[ωB97M-V/SMD//B3LYP-D4] intermediate of the Si(OSiH3)(OH)2-OH + F⁻ reaction (Si–O cleavage, aqueous, SiO2 cluster model), 3 further explicit waters, etchant at 1 mol/L, associative path; at this point: adduct: WBI of the Si–O bond to the leaving group = 0.69, IAO-derived charge of the silicon center = 1.90 e, intrinsic atomic orbital (IAO) charge of the departing oxygen = -0.91 e, Wiberg bond order of the new Si–F bond = 0.46
[ωB97M-V/SMD//B3LYP-D4] aqueous-phase Si–C scission by HF2⁻ in the Si(CH2SiH3)F2-CH2SiH3 cluster model of SiC or SiCO, explicit solvation by 3 further H2O, 1 mol dm⁻³ etchant, by an associative mechanism (remark: this method missed its lab check): ΔE‡_elec(gas) contribution to ΔG‡ (25 °C) = 18.6 kJ mol⁻¹, implicit solvation term in ΔG‡ (25 °C) = 61.7 kJ mol⁻¹, ZPE contribution to ΔG‡ at 25 °C = 2.5 kJ mol⁻¹, ΔH_therm contribution to ΔG‡(25 °C) = 1.2 kJ mol⁻¹, entropic contribution (−TΔS‡) to the Gibbs free energy of activation at 25 °C = 53.3 kJ mol⁻¹
[r²SCAN-D4//ωB97X-D3(BJ)] gas-phase ion-pair formation e⁻ + GeHMeCl → GeMeCl⁺ + H⁻ + e⁻ (remark: not checked against measurements): 0 K thermochemical threshold energy = 9.92 eV
[ωB97M-V/SMD//B3LYP-D4] reaction of HF with Si(OH)3–NHCH3 (model compound for SiCN) that cleaves the Si–N linkage in aqueous solution, explicit solvation by 3 further H2O, 1 mol dm⁻³ etchant, by an associative mechanism (remark: this method missed its lab check): ΔE_elec of the reactant complex vs. separated reactants = -77.0 kJ mol⁻¹, electronic energy of transition state 1 (silicon–fluorine bond formation) referenced to the infinitely separated reactants = -71.9 kJ mol⁻¹, electronic energy change on forming the intermediate adduct from the isolated reactants = -128.5 kJ mol⁻¹, electronic energy of the second saddle point (Si-N breaking) relative to the separated-reactant asymptote = -94.0 kJ mol⁻¹, electronic energy of the product complex relative to the isolated reactants = -129.5 kJ mol⁻¹
[rev-vdW-DF2] reaction MoH2Cp2* + H* → MoHCp2* + H2* on Mo(111) (remark: this method missed its lab check; the barrier may be far too high, as the path may not begin at the reactant's lowest pose): energy barrier measured from the isolated adsorbed reactants = 1.34 eV
[rev-vdW-DF2] C in place of one Ti atom 4.7 Å below the Si-terminated C54-TiSi2(111) surface, axes a < b < c, C relaxes off the site (remark: this method missed its lab check on pure metals; the clean surface is partly reconstructed; metastable, as a structure with a displaced host atom lies lower): substitutional defect formation energy (μ_C from gaseous CH4 minus 2 H2, μ_Ti from bulk solid Ti) = 6.15 eV
[PBEsol] Sc3PbC [Pm-3m], r2SCAN structure: ρ₀λ product (constant mean free path approximation) = 20.3 ×10⁻¹⁶ Ω m²
[r2SCAN] cuprite red copper oxide, tin incorporated on the copper sublattice (Sn_Cu): number of unpaired electrons per defect of charge +1 = 0.0, number of unpaired electrons per defect of charge 0 = 1, number of unpaired electrons per defect of charge -1 = 0.0, Sn local moment for q = 0 (PAW sphere) = 0.16 μB
[r²SCAN-D4/SMD//B3LYP-D4] the aqueous oxidation of the Ge-Ge bond of GeH2(GeH3)-GeH3 (a cluster model of germanium) by H2O2 with HF, 3 further explicit waters, etchant at 1 mol/L, its parts already together, one-step oxidation (remark: this method missed its lab check): relative Gibbs energy of the pre-reactive complex (25 °C, separated reactants as zero) = 21.7 kJ mol⁻¹, Gibbs energy of the transition state relative to the separated reactants (2 Ge-O bonds form, Ge-Ge breaks, O-O breaks and H transfer, 25 °C) = 107.5 kJ/mol, ΔG of the product complex vs. separated reactants (25 °C) = -331.6 kJ mol⁻¹
[PBEsol] diamond (carbon), substitutional sulfur (S_C), in the q = +2 charge state (remark: from a small supercell, whose images affect the defect strongly): S–C interatomic distance (4 closest C neighbours) = 1.69 Å, k_stretch(S–C) for the 4 nearest C atoms = 18.7 eV/Å²
[PBEsol (partly with r²SCAN force constants) + T-matrix and Boltzmann transport] zinc monoxide, tantalum incorporated on the zinc sublattice (Ta_Zn), [defect] = 1×10²⁰ cm⁻³, q = +3, ignoring scattering from mobile carriers (remark: the same calculation in r2SCAN missed its lab check on dopants that give free carriers; the defect's scattering is probably a little low; the longest shear waves are probably too slow): average phonon-defect scattering rate at 0.5 THz = 1.1 ns⁻¹, average phonon-defect scattering rate at 1 THz = 28 ns⁻¹
[r²SCAN+rVV10] bare Ru(0001) slab, surface Ru atom (bonded to H and 9 Ru, and to C of the adsorbate; 0.1 Å above the adsorbate-free surface's top heavy atom; one of 2 alike) beside reacted SiH3(NEt2) (split into C4H10NSi (on Ru) and 3 × H (on Ru)), surface coverage 0.99 nm⁻² (remark: other products may be lower): internuclear distance of the ruthenium-hydrogen bond = 1.88 Å, lower end of the Ru–Ru bond-length range = 2.61 Å, Ru-Ru bond length (max) = 2.81 Å, Ru(surface)-C(adsorbate) bond distance = 2.16 Å